DFT results

Crystal  Theory  Remark  Result
tetragonal Ni3P (110)/rhombohedral Pt2Te3 (0001) stack  r²SCAN+rVV10  -  work of separation 1.14 J/m²; shortest distance across 2.44 Å; contact potential 0.183 eV
F-43m GaSb(100) on Amm2 BaTiO3(100)  r²SCAN+rVV10  -  work of separation 0.787 J/m²; shortest distance across 1.98 Å; interface dipole 0.594 eV
Pb (111) in contact with SnO2 (100)  r²SCAN+rVV10  this method failed a lab check: a work of adhesion's change between two substrates  work of separation 0.680 J/m²; work of adhesion (at most twice the metal's surface energy) 0.684 J/m²; contact angle 62.0 degrees
Fm-3m Cu(111) on Fm-3m TiN(100)  r²SCAN+rVV10  -  work of separation 1.80 J/m²; shortest distance across 2.15 Å; contact potential 2.15 eV
Cr (110) in contact with SrHfO3 (001)  r²SCAN+rVV10  this method failed a lab check: a work of adhesion's change between two substrates  work of separation 2.01 J/m²; work of adhesion (at most twice the metal's surface energy) 2.01 J/m²; contact angle 111 degrees
cubic LaMg2 (111)/orthorhombic LaFeO3 (110) stack  r²SCAN+rVV10  this method failed a lab check: work of separation  work of separation 2.34 J/m²
I4/mcm Ni2B(110) on I4/m Hf5Te4(110)  r²SCAN+rVV10  -  work of separation 2.64 J/m²; shortest distance across 2.37 Å; contact potential 1.28 eV
trigonal PtSe2 (0001)/monoclinic Zn2V2O7 (021) stack  r²SCAN+rVV10  this method failed a lab check: work of separation  work of separation 0.262 J/m²
trigonal Ti3O (0001)/cubic LaP (100) stack  r²SCAN+rVV10  this method failed a lab check: work of separation  work of separation 2.34 J/m²
R-3m TlSbTe2(11-20) on P42/mnm ZnF2(100)  r²SCAN+rVV10  -  work of separation 0.616 J/m²; shortest distance across 2.66 Å; interface dipole -1.51 eV
tetragonal Ba2SnO4 (001)/cubic BaSnO3 (100) stack  r²SCAN+rVV10  -  work of separation 2.88 J/m²; shortest distance across 2.06 Å; interface dipole -1.99 eV
P4/mmm SrNb4O6(001) on Fm-3m TaN(100)  r²SCAN+rVV10  -  work of separation 1.26 J/m²; shortest distance across 2.37 Å; contact potential -0.183 eV